Calculated properties

Within PBEsol on HSE06 geometries, a Ga-on-As antisite defect complexed with an As vacancy in cubic gallium arsenide (charge 0, spin 1/2, about C1 symmetry, nucleus: Ga with 1 Ga at 2.41 Å and 3 As at 2.45 to 2.50 Å, 2.41 Å from the atom with the most spin) (remark: rough, as it's sensitive to the k-mesh; the isotropic part lacks core polarization) is found to have a Fermi contact term for ⁶⁹Ga of 31.7 MHz and an anisotropic part (A∥ − a_iso)/2 of the ⁶⁹Ga hyperfine interaction of 3.22 MHz.

Al diffusion along the Σ5 (001) twist grain boundary in fcc Cu was studied in r2SCAN (remark: this method missed its lab check), where its sum of migration energy along [310] and any defect formation energy equals 0.92 eV.

The ligand transfer O* + SF4 → O-SF3* + F*, which hands F to a top Ni atom (originally bonded to 5 O) on clean NiO(100) (in-plane supercell area: 1.38 nm2) was studied in transition-state theory on ωB97M-V//r²SCAN+rVV10 (remark: not checked against measurements; a lower path may exist), where its base-10 logarithm of the forward rate per unoccupied site in s⁻¹, from the gas at 1 Torr, 150 °C equals 3.2, its base-10 logarithm of the forward rate per unoccupied site in s⁻¹, from the gas at 1 Torr, 250 °C equals 2.7, its base-10 logarithm of the forward rate per unoccupied site in s⁻¹, from the gas at 1 Torr, 350 °C equals 2.4, its log10(k/s⁻¹) from the adsorbed state at 150 °C equals 5.4, its log10(k/s⁻¹) from the adsorbed state at 250 °C equals 6.8 and its log10(k/s⁻¹) from the adsorbed state at 350 °C equals 7.8.

Within G0W0@ωB97X-D3(BJ)//ωB97X-D3(BJ), gaseous OsI2 (name: osmium diiodide) (remark: not checked against measurements) is found to have a binding energy of occupied level 7 counted down from the HOMO, degenerate levels counted once of 12.1 eV, a binding energy of occupied level 8 counted down from the HOMO, degenerate levels counted once of 12.7 eV, a binding energy of occupied level 9 counted down from the HOMO, degenerate levels counted once of 12.8 eV, a binding energy of occupied level 10 counted down from the HOMO, degenerate levels counted once of 13.5 eV, a binding energy of occupied level 11 counted down from the HOMO, degenerate levels counted once of 20.9 eV and a binding energy of occupied level 12 counted down from the HOMO, degenerate levels counted once of 21.5 eV.

A Cl atom (bonded to Si, and to Hf of the surface) of intact adsorbed SiCl2 on hydroxylated monoclinic HfO2(-111) surface (2.3 terminal OH/nm², 2.3 bridging OH/nm²) (0.76 nm⁻² coverage) was studied in HSE06 ΔSCF on r²SCAN+rVV10 geometries (remark: its lab check passed, but had no case like this; at best metastable, as a reacted form is lower), where its E_B(Cl 2p3/2) (adsorbate-free surface E_vac = 0, calibrated to one experimental line) equals 203.56 eV.

An ordered monolayer of the amine C6H7N (R-NH2 → RNH2*, R = phenyl) on uncoated rutile-phase TiO2(110) (packing density 3.49 molecules/nm², 2 per supercell) was studied in BEEF-vdW on rev-vdW-DF2 geometries (remark: this kind of calculation missed its lab check; sensitive to the slab's thickness; such changes were mostly too negative), where its ΔWF upon coating (vacuum-level offset, band bending not included) equals -1.81 eV.

a near-interface O vacancy in a-SiO2/β-Ga2O3(-201) (2.9 Å into the β-Ga2O3 from interface 1, total charge 0, reaction: the O vacancy + H2 → 2 H on its cations) was studied in RPBE (remark: one path at one site in one model; not checked against measurements), where its initial-state energy relative to the isolated neutral site and gas-phase H2 equals 0.54 eV, its transition-state energy relative to the isolated neutral site and gas-phase H2 equals 1.00 eV and its E_FS relative to neutral site + H2(g) equals -0.05 eV.

Within r²SCAN molecular dynamics, the recoil ejection of O from the surface of (111) surface of aluminum, initially bare, with 4.8 oxygen atoms added per square nanometer (O atom 0.01 Å below the topmost atom, with 3 O-Al bonds to the surface, recoil along the outward surface normal, 0.83 nm² cell, 0 K) (remark: this method missed its lab check on differences between elements' cohesive energies) is found to have a threshold recoil energy of 9.59 eV and a ratio of threshold recoil energy to frozen-atom removal energy of 1.22.

Within harmonic transition-state theory on RPBE//rev-vdW-DF2, the reaction CHCHCHCHCHCH* → 2 CHCHCH* on Ir(100) is found to have a log10(k_f/s⁻¹) at 200 °C of 0.3, a log10(k_f/s⁻¹) at 300 °C of 2.7, a log10(k_f/s⁻¹) at 400 °C of 4.4 and a lg(k_rev/s⁻¹) at 300 °C, site-normalised, unit coverages of -1.8.

Within DD-r²SCAN, an As substitutional on Si complexed with the H interstitial in 4H-silicon carbide (space group P6_3mc) (k-type Si site, M = 1 μB (q = +1), M = 0 μB (q = 0), metastable structure at q = +1) (remark: one charge is never the lowest (negative U); such values missed their lab check) is found to have a full width at half maximum of the emission band at 0 K for electron capture at charge +1 of 0.53 eV.

A Ga atom (bonded to 4 O at 1.82 to 1.90 Å) in a-Ga-Zn-O (cation ratio Ga:Zn = 2:1) (undefected host, quenched structure no. 5) was studied in r2SCAN (remark: such values missed their lab check; a learned potential made the glass), where its ⁷¹Ga QCC (C_Q) equals 18.9 MHz and its EFG asymmetry parameter η equals 0.65.

Within HSE06 on r²SCAN geometries, MgZnO2 (Pmc21) with Ce on 12.5% of the Zn sites (2.6×10²¹ cm⁻³) (ordered alloy, periodic array of neutral dopants, at the undoped r2SCAN lattice, no spin-orbit coupling) (remark: not checked against measurements) is found to have an E_F relative to the CB edge of 1.541 eV.

Within r2SCAN, a Mn substitutional on Al in wurtzite aluminum nitride (N↑ − N↓ equivalent to 3 μB at q = +1 and 4 μB at q = 0) (remark: such barriers missed their lab check, and real ones can be far lower) is found to have a ΔE_b for h⁺ capture (Marcus), initial charge state 0 of 0.08 eV.

An O atom (bonded to 2 In and 1 Ga; 2.74 Å from the defect) at interstitial H (charge -1; as a hydroxyl; nearest metals In at 2.5 Å, In at 2.5 Å, Ga at 2.5 Å, Ga at 2.6 Å and In at 2.6 Å) in a-In-Ga-O (cation ratio In:Ga = 1:2) was studied in HSE06 on r²SCAN geometries (remark: such values missed their lab check; a learned potential made the glass; metals trap two of the electrons, and in HSE06 such forms are almost never as stable as charge +1), where its C_Q(¹⁷O) equals 5.89 MHz.

Within RPBE//r²SCAN+rVV10, a neutral Cd atom on Ga's site in clean GaAs(110) (1.35 nm² cell) (remark: r2SCAN+rVV10 missed its lab check) is found to have an E_seg (layer 6 → top layer), negative if favorable of -0.32 eV, a ΔE_seg from layer 6 to layer 2, negative when the atom prefers layer 2 of -0.28 eV, a 6th-to-3rd-layer segregation energy, negative when segregation is favoured of 0.00 eV and an energy of the atom in the fourth layer relative to the sixth layer of -0.01 eV.

the aqueous peroxyacetic-acid oxidation of the Si-C bond in the SiC-or-SiCO model cluster Si(OH)F2-CH2SiH3 (3 additional explicit water molecules, 1 M etchant, stepwise oxidation) was studied in ωB97M-V/SMD//B3LYP-D4 (remark: this method missed its lab check; in ωB97M-V/SMD it lies below a neighboring minimum, so is no barrier from that side), where its ΔG‡(TS1) vs. separated reactants (Si–O formation + H transfer, 25 °C) equals 50.0 kJ/mol.